* MgAuCu2 (I4/mmm): DFT-PBEsol volume 14.2 Å³/atom
* ScIn2GaO6 (P-6m2): vdW-DF3-opt1 volume 12.2 Å³/atom